1. VBe12 (space group No. 139): DFT (PBEsol) (remark: doubtful: it includes the strain energy of another functional's geometry) E_f -0.12 eV atom⁻¹